Simulation summary

Formula  Case  Theory  Bond length from Hf to the ligand's alcohol O [Å]  Bond length from Hf to the ligand's carboxyl O [Å]  Shortest bond length from Hf to hydroxide [Å]  Longest bond length from Hf to hydroxide [Å]
[Hf(C2H2O3)(OH)4]²⁻ in aqueous solution  distorted octahedral, singlet, ligand bound by 1 alcohol O and 1 carboxyl O; ligand, in any protonation state: glycolate  B3LYP-D4/C-PCM with no outer waters  2.085  2.268  2.071  2.096